DFT results

Ca<sub>4</sub>S<sub>3</sub>Se [P4/mmm], at 0.5 GPa by TM → volume per atom 23.4 Å³/atom
AlGa<sub>4</sub>P<sub>6</sub>Sc [P3m1] by DFT-r2SCAN → volume per atom 21.2 Å³/atom
GeSn [R-3m] by GFN1-xTB (tight binding) → volume per atom 28.6 Å³/atom
Mg<sub>2</sub>Zn<sub>3</sub> [R-3m] by DFT-r2SCAN → volume per atom 17.5 Å³/atom
Cs2K2OCl2 [I4/mmm] by DFT-HSE06 → volume per atom 34.0 Å³/atom
CoCuGe<sub>2</sub>Hf<sub>2</sub> [P3m1] by DFT-HSE06 → volume per atom 15.7 Å³/atom
InTeZr [P4/nmm] by MACE-MPA-0 (machine-learned potential) (remark: doubtful: it relaxed to a cell whose proportions differ from the given one's by over 8%) → volume per atom 28.3 Å³/atom
InLiMg<sub>2</sub>Se<sub>4</sub> [Cm] by MACE-MPA-0 (machine-learned potential) → volume per atom 27.2 Å³/atom
Be<sub>2</sub>Ge<sub>2</sub>P<sub>3</sub>Sb [C2] by r2SCAN+rVV10+SOC → volume per atom 19.1 Å³/atom
MoN<sub>2</sub>RuTi<sub>2</sub> [Imm2] by DFT-r2SCAN → volume per atom 11.8 Å³/atom
ReRh<sub>2</sub> [Cmcm], at 5 GPa by PET-OMat-S (machine-learned potential) → volume per atom 14.0 Å³/atom
Al<sub>2</sub>LiY<sub>3</sub> [P4/mmm] by PET-MAD-S 1.6 (machine-learned potential) → volume per atom 24.4 Å³/atom
NaScAs2O7 [C2] by DFT-PBEsol → volume per atom 13.1 Å³/atom
chalcopyrite BCuSe<sub>2</sub> [I-42d], +1.5% uniaxial strain along [110] by PET-MAD-S 1.6 (machine-learned potential) → volume per atom 17.0 Å³/atom
NbNi<sub>2</sub>Si<sub>2</sub> [I4/mmm] by DFT-HSE06 → volume per atom 12.7 Å³/atom
LaPdPt<sub>4</sub> [P-6m2] by DFT-PBEsol → volume per atom 18.2 Å³/atom
Ti2P2TeSe [Imm2] by PET-OMat-S (machine-learned potential) → volume per atom 17.9 Å³/atom
Cl<sub>3</sub>FrIn<sub>2</sub> [I4/mmm] by DFT-r2SCAN → volume per atom 37.9 Å³/atom
AgKO<sub>2</sub> [C2/c] by r2SCAN+D4 → volume per atom 19.3 Å³/atom
AgLaPbSeTe<sub>2</sub> [Cmcm] by DFT-PBEsol → volume per atom 28.8 Å³/atom
MgOSr<sub>3</sub> [Pm-3m] by DFT-r2SCAN → volume per atom 29.9 Å³/atom
AgV<sub>5</sub> [P2/m] by HSE12 → volume per atom 13.7 Å³/atom
C<sub>2</sub>NbTa [R3m] by DFT-HSE06 → volume per atom 11.2 Å³/atom
BaIr<sub>2</sub>Ni [R-3m] by DFT (LDA) → volume per atom 22.1 Å³/atom